Simulation summary

GGA-PBEsol run on ordered CdTe₀.₅S₀.₅ [Cm] finished: mean bond length at the S site for 4-fold coordination = 2.543 Å, mean bond length at the Te site for 4-fold coordination = 2.802 Å
r²SCAN run on ordered MgCd₀.₅Zn₀.₅SO [Pm] finished: mean bond length at the S site for 4-fold coordination = 2.428 Å
GGA-PBEsol run on Cu2SeSO8 [Amm2] finished: mean bond length at the S site for 4-fold coordination = 1.492 Å
GGA-PBEsol run on Li2H2SO5 [P21] finished: mean bond length at the S site for 4-fold coordination = 1.489 Å